Task: estimate the harmonic transition-state theory on rev-vdW-DF2 result for the elementary step MoO₂Cl₂* → MoO₂Cl* + Cl* on the Cl-precovered (7.4 per nm²) Si-terminated Mo₃Si(110) surface (slab area 1.35 × 10⁻¹⁴ cm² per cell) (remark: this method missed its lab check on clean surfaces' barriers; the layer rearranges into a higher form than its reference, and a lower one may exist; the barrier may be too high, as the path starts above the reactants' lowest state; the saddle is mainly another motion than the bond's breaking; may be too fast, as any rise to the separated fragments isn't counted).
Answer: log10 of the forward rate coefficient in s⁻¹ at 200 °C -3.6, log10 of the forward rate coefficient in s⁻¹ at 300 °C -0.7 and log10 of the forward rate coefficient in s⁻¹ at 400 °C 1.3

Task: estimate the LAK on r2SCAN geometries result for α-Ga₂O₃ (R-3c) with Cl/(Cl+O) = 2.08% (1.3×10²¹ cm⁻³) (neutral dopants arranged periodically, fixed undoped r2SCAN cell, without spin-orbit interaction) (remark: the same calculation in HSE06 missed its lab check).
Answer: Fermi level with the valence band maximum set to zero 5.121 eV, m*_opt (electrons) 0.441 m₀ and bare plasma frequency ω_p 2.01 eV

Q: What does HSE06 give for the H_O centre in a-In₂O₃ computed in 150-atom cells (remark: a learned potential made the glass; not checked against measurements; only 5 of 12 sites gave a value; in r2SCAN it would probably ionise first at some sites)?
A: The standard deviation across sites of the minimum activation energy for a single hop of H from a metal to a hydroxyl, in the +1 charge state is 0.31 eV.

Q: What does HISS give for Zn on Hf's site near the interface of amorphous HfO2 on amorphous InGaZnO4 (2.6 Å into the amorphous HfO2 from interface 2, at a site bonded to 6 O) (remark: one site in one model; a metastable level in HSE06; includes a wider rearrangement of the stack; involves a charge at which the stack's own anions bond to each other; not converged with the cell's size; the same calculation in HSE06 missed its lab check)?
A: The (+1/0) charge transition level above the a-InGaZnO₄ VBM is 2.30 eV.

Task: estimate the r2SCAN+rVV10 result for the HfN/Ga₀.₆₇Sc₀.₃₃N/HfN stack in short circuit ((0001)-oriented wurtzite film, Hf-terminated (111) electrodes) (8-cation-layer film, minority cations ordered in zigzag chains, rocksalt HfN electrodes strained to the film lattice, monodomain) (remark: this method missed its lab check; an interface reacted; sensitive to the k-mesh; includes any change in the interface's bonding).
Answer: Φ_n(P away from electrode) − Φ_n(P toward electrode) 0.29 eV and effective screening length of the electrodes 0.011 Å

Q: What does PBEsol on rescaled r2SCAN geometries give for one B atom captured by the Zr monovacancy in ZrC (Fm-3m, cubic) (B in 4-fold C coordination, displaced host C, vacancy-formation cost included, B sourced from B₂H₆ → H₂ release, removed Zr to elemental Zr) (remark: not checked against measurements)?
A: The solution energy without ZPE correction is 6.14 eV and the solution energy including r2SCAN zero-point energy is 5.79 eV.

Task: estimate the r2SCAN ΔSCF on r2SCAN+rVV10 geometries result for an F atom (in F4Mo; bonded to Mo; F-Mo 1.82 Å) of reacted MoF6 (split into F4Mo (on Ga and O) and 2 × F (on Ga)) on bare β-Ga2O3(010) (coverage 0.73 per nm²) (remark: its lab check passed, but had no case like this; the surface is metastable, as it has a lower form; other products may be lower; less sure, as electrons probably drifted into a level that the hole pulls down).
Answer: BE(F 1s) relative to E_vac of the surface prior to adsorption (single-line experimental calibration) 691.48 eV

Q: What does CCSD(T)//ωB97X-D3(BJ) give for the gas-phase dissociative ionization e⁻ + IrCp(CO) → IrCp + CO⁺ + 2 e⁻ (remark: not checked against measurements; a ground state's spin is unsure)?
A: The 0 K thermochemical threshold energy is 16.86 eV.

Q: What does LAK on r2SCAN geometries give for an In atom (bonded to 5 O at 2.09 to 2.22 Å) (the lower in coupling of 2 such) in amorphous In-Ga mixed oxide with a molar In-to-Ga ratio of 3:1 (pristine, quenched model 6) (remark: such values missed their lab check, which had only other elements; a learned potential made the glass)?
A: The ¹¹⁵In quadrupole coupling C_Q (eQV_zz/h) is 148 MHz.

Q: What does r²SCAN give for oxygen in an interstitial position neighboring a substitutional phosphorus impurity at the silicon site in β-Si₃N₄ (P6₃/m, hexagonal) (overall spin moment 1 μB when the defect charge is 0, 0 μB when it is -1) (remark: it has rearranged away from the named sites)?
A: The mass-weighted atomic displacement between the relaxed 0 and -1 charge states is 1.08 amu^½ Å and the largest atom displacement on changing charge state, 0/-1 is 0.11 Å.

Q: What does ωB97X-D3(BJ) give for the gas-phase protolysis Ti(CH3)Cl3 + (CH3)2NNH2 → Ti(CH3N(CH3)NH)(CH3)Cl2 + HCl?
A: The entropy of reaction at 298 K and 1 bar is -27.9 J/(mol K) and the ZPE correction to ΔH_rxn is -13.2 kJ mol⁻¹.

Task: estimate the r2SCAN+rVV10 result for the reaction Ta(NMe2)5 → Ta(NMe2)4* + NMe2* (dissociative adsorption) on clean (111) surface of Al (slab model with a 1.10 nm² lateral cell) (remark: a structure isn't fully relaxed).
Answer: ZPE contribution to the overall reaction energy, from the separated reactants to the product -0.05 eV

Q: What does r2SCAN+rVV10 give for the reaction GaCl(g) + NH2* → NH(GaHCl)* (insertion in a surface bond) at a surface Al atom on H/AlN(0001), with the reaction site excluded from the H coverage (three out of four top-layer atoms carry H, as does an Al next to the site, 1.00 nm² simulation cell) (remark: not checked against measurements; the surface rearranged as it relaxed)?
A: The adsorption energy of the reactant before it reacts (negative values mean binding) is -2.31 eV.

Q: What does r²SCAN give for interstitial H at the Σ5 (310)[001] symmetric tilt grain boundary in diamond-cubic Si (charge 0, one solute atom per 0.94 nm²) (remark: not checked against measurements)?
A: The solute binding energy at the most stable site relative to an interstitial site in bulk Si, negative if bound is -0.52 eV.

Q: What does r²SCAN give for C on O's site in α-Al2O3 (R-3c) (net spin 0 μB at charge +2 and 1 μB at charge +1) (remark: it has rearranged away from the named sites; a lower electronic state was found; one charge is never the lowest (negative U); such barriers missed their lab check, and real ones can be far lower)?
A: The classical hole-capture energy barrier from the crossing of the configuration-coordinate curves, initial charge +1 is 0.00 eV.

Task: estimate the r2SCAN+rVV10 result for a 5-atom Mg cluster on the bare m-HfO₂(-111) surface (lowest total energy among the structures sampled, no cluster-surface reaction) (remark: this method missed its lab check; rests on an intact structure that is metastable against reacting with the surface).
Answer: energy gain per atom on clustering of isolated adatoms (positive if clustering is favorable) 0.29 eV and dissociation energy for loss of one atom as an isolated adatom 0.41 eV

Q: What does DD-r2SCAN + one-dimensional multiphonon theory with HSE06 coupling give for hydrogen in an interstitial position neighboring a substitutional yttrium impurity at the zirconium site in HfZrO₄ (Pc, monoclinic) (μ_tot(q = +1) = 1 μB, μ_tot(q = 0) = 0 μB, q = 0 in a metastable atomic configuration) (remark: the same atoms are lower as another defect; the host also self-traps holes; from an extrapolated curve; near or past the s-wave limit, so it only shows fast capture; such values missed their lab check badly, and real capture can be far faster)?
A: The direct non-radiative multiphonon capture cross-section for holes at 300 K, defect initially in charge state 0 is 3.1e-14 cm².

Task: estimate the HSE06 result for a substitutional scandium impurity at the silicon site in sinoite (Si₂N₂O) (charge +1, spin 1, about C1 symmetry, nucleus: Sc with 1 O at 1.85 Å and 4 N at 1.97 to 2.87 Å, part of the defect, 2.17 Å from the atom with the most spin).
Answer: atomic spin population (Voronoi partitioning) -0.009 electrons, local s-channel spin population (PAW-sphere projection) -0.003 electrons, spin-up minus spin-down p occupation in the atom's PAW sphere -0.003 electrons and N_d↑ − N_d↓ in the atom's PAW sphere -0.014 electrons

Q: What does rev-vdW-DF2 give for RuCl₂(CO)₃* dissociation to RuCl(CO)₃* + Cl* on the Ru/Si termination of CsCl-type RuSi(110), Cl-precovered at 5.1 nm⁻² (slab area 0.97 × 10⁻¹⁴ cm² per cell) (remark: this method missed its lab check on clean surfaces' barriers; the surface itself rearranges; an adsorbed state may be short-lived; the layer rearranges into a higher form than its reference, and a lower one may exist)?
A: The activation barrier relative to the adsorbed reactant is 0.27 eV.

Q: What does r2SCAN+rVV10 with HSE06 band edges give for interstitial N in GaAlSb2 (P-4m2) (an ordered alloy, in the growth that favours it most, with chemical potentials relative to the elements of -2.87 eV for N) (remark: a lower state may be missing; not checked against measurements)?
A: The charge-state +1 formation energy (E_F at the VB maximum) is 4.01 eV, the charge-state 0 formation energy (E_F at the VB maximum) is 4.09 eV, the charge-state -1 formation energy (E_F at the VB maximum) is 4.72 eV, the charge-state -3 formation energy (E_F at the VB maximum) is 7.76 eV and the formation energy (E_F = E_g/2) is 4.09 eV.

Task: estimate the HSE06 ΔSCF on r2SCAN+rVV10 geometries result for a surface Zn atom (bonded to 3 O, and to O of the adsorbate; 0.1 Å above the adsorbate-free surface's top heavy atom) beside reacted MoO2Cl2 (split into ClMoO2 (on O and Zn) and Cl (on Zn)) on clean (10-10) surface of wurtzite ZnO (surface coverage 0.75 nm⁻²) (remark: its lab check passed, but had no case like this; other products may be lower).
Answer: binding energy offset of the zinc 2p3/2 photoemission peak from the substrate's own peak 0.42 eV

Q: What does RPBE give for W at the coincidence interface of Cu(111) with Ta-terminated trigonal Ta2N(0001) (one solute atom per 0.72 nm², matched at 13:9 surface cells, rotated by 13.9°, Ta2N strained by -1.2% and -1.2%) (remark: not checked against measurements; an idealized interface, with no sites tried inside the Ta2N)?
A: The minimum segregation energy over all sites, relative to a substitutional site in bulk Cu (negative if bound) is -1.12 eV.

Q: What does r2SCAN with a full core hole give for an O atom (neighbours Ga at 1.86 Å (which has 4 O), Ga at 1.91 Å (4 O), In at 2.10 Å (5 O); 1.48 Å from the defect) at an O vacancy (charge +2; the missing O was bonded to 1 In and 2 Ga; nearest metals Ga at 1.9 Å, In at 2.0 Å, Ga at 2.2 Å, In at 2.9 Å and Ga at 3.6 Å) in amorphous multicomponent oxide with In, Ga and Zn cations in a mole ratio of 2:3:1 (remark: such values missed their lab check; a learned potential made the glass; includes a lasting rearrangement of the glass)?
A: The change in oxygen K-edge X-ray absorption onset energy from that of the same atom without the defect is 0.56 eV and the defect-induced shift of the same atom's O K-edge absorption centroid is 0.28 eV.

Task: estimate the rev-vdW-DF2 result for Co(EtCp) adsorbed on Co/Si-terminated CoSi2(110).
Answer: net QTAIM charge on the adsorbate -0.11 e, adsorption-induced work function change at a coverage of one adsorbate per 1.21 nm² -0.70 eV and largest harmonic frequency of the adsorbed species 3150 cm^-1

Task: estimate the optB88-vdW//rev-vdW-DF2 result for the reaction Hf(CH3O)(MeCp)2(CH3)* → Hf(CH3O)(MeCp)(CH3)* + (MeCp)* on Hf/N-terminated HfN(100) (remark: the same calculation in rev-vdW-DF2 missed its lab check; only an estimate, as no saddle converged).
Answer: activation barrier relative to the adsorbed reactant 0.30 eV and transition-state level on the energy profile, with the gas-phase reactant as zero -2.22 eV

Task: estimate the r2SCAN + T-matrix result for substitutional palladium in diamond-cubic Ge (Fd-3m, cubic) (zero net charge) (remark: not checked against measurements; the change in the bonds probably reaches beyond the atoms calculated; rough, as its electronic state depends on the k-points; rough, as an atom is too loosely held to be harmonic; rough, as its distortion may be an artifact of one k-point).
Answer: lowest phonon resonance frequency (sharp or broad resonance) in the scattering phase shifts 0.70 THz

Task: estimate the r²SCAN result for a substitutional potassium impurity at the niobium site in NbSi₂ (P6₂22, hexagonal) (chemical potentials bounded by the elemental phases or spontaneous vacancy formation, competing compounds not considered) (remark: not checked against measurements).
Answer: solution energy of K under Nb-rich conditions, relative to bulk K 7.41 eV and solution energy of K under Si-rich conditions, relative to bulk K 5.81 eV

Task: estimate the BEEF-vdW on rev-vdW-DF2 geometries result for an ordered monolayer of the thiol C6HF5S (R-SH → RS* + ½ H2, R = pentafluorophenyl) on bare Ag(111) (3.97 molecules per nm², 2 per cell) (remark: not checked against measurements).
Answer: φ (uncoated substrate) 4.67 eV

Q: What does HSE06-D3(BJ)//r2SCAN+rVV10 give for the etch step (*O)SiF3 + HF(g) + NH3(g) → *OH + NH3(g) + SiF4(g) (HF breaking the last Si-O back bond, with NH3 as the proton's relay; once the site has reacted with 2 HF) on α-cristobalite SiO2(101) with 4.9 single silanols per nm² (1.63 nm² cell) (remark: not checked against measurements)?
A: The ΔE_r from isolated reactants to desorbed products is -0.07 eV, the energy of the adsorbed product state with respect to the separated reactants is -0.92 eV and the energy to desorb both gaseous products is 0.85 eV.

Task: estimate the r2SCAN ΔSCF result for a metal with a share of the trapped electrons at interstitial H (charge -1; with two electrons trapped on metals) in amorphous multicomponent oxide with In, Ga and Zn cations in a mole ratio of 1:1:4 (remark: not checked against measurements; a learned potential made the glass; without the cell's charged background, about 0.2 eV higher per unit of positive charge; some sites may ionize in a larger cell; some sites aren't minima in HSE06; some sites include a lasting rearrangement of the glass; most sites are probably less stable than at charge +1).
Answer: In 3d ⟨ΔE_b⟩ over 26 In sites (zero at the mean In binding energy of the film without defects) -0.44 eV, In 3d CLS (min. of 26 In sites, site BE minus average In BE in the defect-free film) -0.77 eV, In 3d binding energy minus its mean over In atoms in the defect-free film, highest of 26 sites where the atom in question is In 0.13 eV, mean In 3d core-level binding-energy shift over the 12 sites bonded to 3 O (relative to the In mean in the defect-free film) -0.34 eV, mean In 3d core-level binding-energy shift over the 10 sites bonded to 4 O (relative to the In mean in the defect-free film) -0.46 eV and mean In 3d core-level binding-energy shift over the 3 sites bonded to 5 O (relative to the In mean in the defect-free film) -0.65 eV

Task: estimate the RPBE on rescaled r2SCAN geometries result for one Cl atom captured by the Al monovacancy in Ta₂AlC (P6₃/mmc, hexagonal) (Cl coordinated by 3 Ta, vacancy formation energy included, Cl from HCl releasing H₂, removed Al referenced to elemental Al) (remark: not checked against measurements).
Answer: solution energy without ZPE correction 3.69 eV and solution energy including r2SCAN zero-point energy 3.70 eV

Task: estimate the ωB97X-D3(BJ) result for the reaction of InClI₂ with HI to form InI₃ and HCl in the gas phase.
Answer: R_In–Cl (reacting bond in reactant 1) 2.30 Å, In–Cl Mayer bond order in the first reactant (reacting bond) 1.03, In Hirshfeld charge (first reactant) 0.50 e, bond distance d(H–I) (reactant 2, reacting bond) 1.61 Å and Mayer bond order (MBO) of the reactive H–I bond in the second reactant 0.99